{"formula": "Ba8Sb5Te", "sg": "I-4", "xc": "r²SCAN+rVV10", "number of electrons in occupied 5p states per Ba atom": 6.0, "barium 5p band centre (filled states only, Fermi level at zero) [eV]": -13.24, "number of electrons in occupied 5s states per Sb atom": 1.8, "antimony 5s band centre (filled states only, Fermi level at zero) [eV]": -7.59, "number of electrons in occupied 5p states per Sb atom": 4.9, "antimony 5p band centre (filled states only, Fermi level at zero) [eV]": -0.74}
{"formula": "Fe5Ni2Ir", "sg": "I4/mmm", "xc": "r2SCAN", "number of electrons in occupied 3d states per Fe atom": 6.6, "iron 3d band centre (filled states only, Fermi level at zero) [eV]": -3.25, "number of electrons in occupied 3d states per Ni atom": 8.8, "nickel 3d band centre (filled states only, Fermi level at zero) [eV]": -2.63, "number of electrons in occupied 5d states per Ir atom": 8.2, "iridium 5d band centre (filled states only, Fermi level at zero) [eV]": -3.74}